{"compound": "GaP (gallium(III) phosphide)", "system": "antimony substituting for gallium (SbGa), neutral, 1e20 defects/cm³", "method": "r2SCAN + T-matrix and Boltzmann transport", "remark": "this method missed its lab check; its structure depends on the supercell's size", "average defect scattering rate of 0.5 THz phonons from the force-constant difference alone [ns⁻¹]": 0.24, "average defect scattering rate of 1 THz phonons from the force-constant difference alone [ns⁻¹]": 10, "average defect scattering rate of 1.5 THz phonons from the force-constant difference alone [ns⁻¹]": 140, "average defect scattering rate of 2 THz phonons from the force-constant difference alone [ns⁻¹]": 190, "average defect scattering rate of 3 THz phonons from the force-constant difference alone [ns⁻¹]": 75}
{"compound": "4H-silicon carbide", "space_group": "P63mc", "system": "molybdenum substituting for carbon (MoC), 4H polytype, hexagonal (h) C site, neutral, Mo relaxed off the site, like an interstitial beside a vacancy, 1e20 defects/cm³", "method": "HSE06 (partly with r2SCAN force constants) + T-matrix and Boltzmann transport", "remark": "the same calculation in r2SCAN missed its lab check; from a small supercell, whose images affect the defect strongly", "average defect scattering rate of 2 THz phonons from the force-constant difference alone [ns⁻¹]": 0.28, "average defect scattering rate of 3 THz phonons from the force-constant difference alone [ns⁻¹]": 1.5, "average defect scattering rate of 4 THz phonons from the force-constant difference alone [ns⁻¹]": 5.3, "average defect scattering rate of 6 THz phonons from the force-constant difference alone [ns⁻¹]": 54, "average defect scattering rate of 8 THz phonons from the force-constant difference alone [ns⁻¹]": 190, "average defect scattering rate of 12 THz phonons from the force-constant difference alone [ns⁻¹]": 150}